Calculated properties

Within r2SCAN+rVV10, In7GaP8 in F-43m is found to have a density of 4.70 g/cc, a formation energy ΔE_cp relative to the most competing phases of 14 meV atom⁻¹ and a crystal binding energy relative to isolated atoms of 3.48 eV/atom.